Simulation summary

Nb$_4$Cu (C2/m) by r2SCAN → mean distance d$_{avg}$ of the 14 nearest atoms from the Cu site 2.984 Å